## La2MgTiO6 (P21/c), Nb on Ti's site
r²SCAN with HSE06 band edges results
remark: further charges may be stable
number of unpaired spins in charge state +1: 0.00
number of unpaired spins in charge state 0: 1

## Ti<sub>6</sub>Sr<sub>2</sub>O<sub>13</sub> (#12), (100) slab, top layer O, then Sr, from the bulk band edges
hybrid DFT (HSE06) results
VBM depth below vacuum: 4.58 eV

## wurtzite-stannite CdCu<sub>2</sub>SiSe<sub>4</sub>, Si vacancy, Δμ at the growth limit of lowest defect ΔH<sub>f</sub>
r²SCAN with HSE06 band edges results
remark: further charges may be stable
E<sub>f</sub>(q = +2, E<sub>F</sub> = E<sub>VBM</sub>): 2.48 eV
E<sub>f</sub>(q = +1, E<sub>F</sub> = E<sub>VBM</sub>): 2.75 eV
E<sub>f</sub>(q = -3, E<sub>F</sub> = E<sub>VBM</sub>): 5.93 eV
E<sub>f</sub>(q = -4, E<sub>F</sub> = E<sub>VBM</sub>): 8.00 eV

## BaGeSiS<sub>4</sub> (#11), interstitial H atom, Δμ at the growth limit of lowest defect ΔH<sub>f</sub>
r²SCAN+rVV10 with HSE06 band edges results
defect formation energy E^f for a mid-gap Fermi level: 1.46 eV

## ScYO<sub>2</sub>Se (#11), Zr atom occupying a Sc lattice site
r²SCAN with HSE06 band edges results
remark: further charges may be stable
zero-phonon line (ZPL) for hole capture at q = 0: 2.84 eV
relaxation energy E<sub>rel</sub> (hole capture, initial charge 0): 0.46 eV
⟨ħω⟩ (h⁺ capture, initial q = 0): 62 meV
lower limit of the Huang-Rhys parameter for hole capture at q = 0: 7.5
classical barrier for nonradiative hole capture in charge state 0: 3.09 eV
emission peak energy for radiative hole capture in charge state 0: 2.38 eV

## tungsten dioxydichloride (#26), Cl interstitial, μ<sub>i</sub> fixed by the host's decomposition phases
r²SCAN+rVV10 with HSE06 band edges results
remark: further charges may be stable
E<sub>f</sub>(q = +1, E<sub>F</sub> = E<sub>VBM</sub>): 0.02 eV
E<sub>f</sub>(q = 0, E<sub>F</sub> = E<sub>VBM</sub>): 2.07 eV
E<sub>f</sub>(q = -1, E<sub>F</sub> = E<sub>VBM</sub>): 4.96 eV

## AuY<sub>3</sub> (#62), (010) slab, top layer Y, then YAu
DFT (r2SCAN) results
workfunction: 2.83 eV

## GeSb2Te4 (R3m), Ge on Sb's site, site 3a at 0 0 0.24, in the growth that favours it most
r²SCAN+rVV10 with HSE06 band edges results
remark: Its formation energy is below zero at every Fermi level, so either the crystal takes up this defect in bulk, or a competing phase that would limit it isn't listed
E<sub>f</sub>(q = 0, E<sub>F</sub> = E<sub>VBM</sub>): -0.27 eV
E<sub>f</sub>(q = -1, E<sub>F</sub> = E<sub>VBM</sub>): -0.27 eV

## Te<sub>0.933</sub>O<sub>0.067</sub> (#152), random substitutional alloy
r²SCAN+rVV10 results
remark: The cell didn't keep the structure that is given, since its atoms moved up to 0.9 Å from their sites, so its values are those of a distorted form
mixing enthalpy: -50.6 meV per atom
Ω (regular solution model): -0.813 eV per shared site
density ρ: 6.02 g/cc
excess volume relative to Vegard's law: 2.4 %

## Y<sub>2</sub>PTe (#194), (0001) slab, top layer a half-occupied layer of Te, then Y
r²SCAN+rVV10 results
surface energy γ: 1.27 J m-2

## Zn<sub>3</sub>MgSe<sub>4</sub> (#121), (001) slab, top layer a half-occupied layer of Zn, then 2 Se, from the bulk band edges
DFT (r2SCAN) results
VBM depth below vacuum: 5.88 eV

## filled skutterudite Fe4P12U, (3 1 0) surface, P-terminated, with 2 Fe beneath, from the bulk band edges
DFT (r2SCAN) results
electron affinity (EA): 4.57 eV

## zinc(II) oxide, Al atom occupying a Zn lattice site next to a Cu atom occupying a Zn lattice site
DFT (r2SCAN) results
E(+/0) - E<sub>VBM</sub>: 1.20 eV

## A15 AlMo<sub>3</sub> (#223), isolated Si impurity
DFT (r2SCAN) results
remark: it replaces Al; with a chemical potential of -1.03 eV for the replaced atom
solution enthalpy referenced to the pure solute element: -1.34 eV

## Al<sub>3</sub>InAu<sub>2</sub>Ca<sub>2</sub> (#8), (100) slab, top layer Ca, then In
DFT (r2SCAN) results
workfunction: 2.98 eV

## GaCdSbSe (#160), Se vacancy
hybrid DFT (HSE06) results
E(2+/0) - E<sub>VBM</sub>: 0.24 eV
E<sub>CBM</sub> - E(2+/0): 0.73 eV

## monoclinic arsenic(III) selenide, (021) slab, top layer 2 Se, then As, from the bulk band edges
r²SCAN+rVV10 results
VBM depth below vacuum: 5.91 eV

## antifluorite K2PtCl6 (Fm-3m), S on Cl's site
r²SCAN+rVV10 with HSE06 band edges results
number of unpaired spins in charge state +1: 2
number of unpaired spins in charge state 0: 1
number of unpaired spins in charge state -1: 0.00

## alpha-TeO2 (P41212), O vacancy, in the growth that favours it most
r²SCAN with HSE06 band edges results
remark: further charges may be stable
E<sub>f</sub>(q = +2, E<sub>F</sub> = E<sub>VBM</sub>): -2.63 eV
E<sub>f</sub>(q = +1, E<sub>F</sub> = E<sub>VBM</sub>): -0.68 eV
E<sub>f</sub>(q = 0, E<sub>F</sub> = E<sub>VBM</sub>): 1.12 eV

## MgVCrO<sub>4</sub> (#88), random substitutional alloy
r²SCAN+U results
formation energy: -2.65 eV/atom

## As<sub>2</sub>SeS<sub>2</sub> (#14), interstitial H atom, Δμ at the growth limit of lowest defect ΔH<sub>f</sub>
r²SCAN+rVV10 with HSE06 band edges results
defect formation energy E^f for a mid-gap Fermi level: 0.98 eV

## InZn<sub>3</sub>AgS<sub>5</sub> (#1), interstitial H atom, Δμ at the growth limit of lowest defect ΔH<sub>f</sub>
r²SCAN with HSE06 band edges results
E<sub>f</sub>(q = +1, E<sub>F</sub> = E<sub>VBM</sub>): 0.00 eV
E<sub>f</sub>(q = -1, E<sub>F</sub> = E<sub>VBM</sub>): 3.88 eV

## chalcopyrite SnMgP<sub>2</sub>, Mg-on-Sn antisite
r²SCAN with HSE06 band edges results
remark: further charges may be stable
E(−/2−) - E<sub>VBM</sub>: 0.73 eV
E<sub>CBM</sub> - E(−/2−): 1.37 eV

## α-quartz silicon dioxide (#154), Ga atom occupying a Si lattice site next to an interstitial Cu atom
hybrid DFT (HSE06) results
remark: the host may rearrange around Ga_Si–Cu_i(-2); the host may rearrange around Cu_i(-1)
complex binding energy (isolated defects minus complex) for Fermi level at the conduction band minimum: -0.23 eV

## AsS<sub>2</sub> (#12)
r²SCAN+rVV10 results
single-layer electron affinity: 4.16 eV
layer thickness between outermost atomic planes: 2.84 Å
basal spacing of the crystal: 4.78 Å
shortest interlayer contact distance d<sub>min</sub>: 3.27 Å

## rubidium fluorosulfite (#11), (11-1) slab, top layer O, then SF
DFT (r2SCAN) results
half the trace of the surface stress tensor (tensile positive): 0.2 N/m

## clinopyroxene zinc metasilicate, (010) slab, top layer Zn (out of ZnO<sub>2</sub>), then 2 O (out of ZnO<sub>2</sub>) and Zn, from the bulk band edges
hybrid DFT (HSE06) results
electron affinity (EA): 2.83 eV

## Cu2Al2Te3S (C2), N on S's site
r²SCAN+rVV10 with HSE06 band edges results
E(0/−) - E<sub>VBM</sub>: 0.06 eV
E<sub>CBM</sub> - E(0/−): 2.00 eV

## Pt<sub>3</sub>NiY<sub>2</sub>Si<sub>4</sub> (#115), neutral Pt vacancy, 1b position, fractional coordinates (0.5, 0.5, 0), platinum-rich conditions
DFT (r2SCAN) results
formation enthalpy: 2.62 eV

## palmierite (potassium lead sulfate), Ba atom occupying a K lattice site, Δμ at the growth limit of lowest defect ΔH<sub>f</sub>
r²SCAN with HSE06 band edges results
remark: further charges may be stable
E<sub>f</sub>(q = +1, E<sub>F</sub> = E<sub>VBM</sub>): -2.59 eV
E<sub>f</sub>(q = 0, E<sub>F</sub> = E<sub>VBM</sub>): 2.40 eV

## Cd<sub>4</sub>MgTe<sub>5</sub> (#160), In atom occupying a Cd lattice site, Wyckoff 3a (0, 0, 0.2), at the chemical potential limit that most favors the defect
r²SCAN+rVV10 with HSE06 band edges results
remark: further charges may be stable
E<sub>f</sub>(q = +1, E<sub>F</sub> = E<sub>VBM</sub>): -0.85 eV
E<sub>f</sub>(q = -1, E<sub>F</sub> = E<sub>VBM</sub>): 2.70 eV

## scheelite-type hafnium orthosilicate (#88), (101) slab, top layer HfO, then O, from the bulk band edges
hybrid DFT (HSE06) results
electron affinity (EA): 0.65 eV